DFT results

Crystal & Case & Functional & Bader charge of C (ground state) [e] & Bader charge of C (with the core hole, counting its charge) [e] & Adsorbate's gain of Bader electrons with the core hole (which overstates the charge transfer) \\
\hline
(0001) face of ruthenium with 25% of its hcp hollows filled by oxygen in a 2×2 superstructure & C atom (bonded to 3 H and N) of intact adsorbed MeNH2, coverage 0.99 × 10¹⁴ cm⁻² & r²SCAN on r²SCAN+rVV10 geometries & 0.33 & -0.81 & 0.34 \\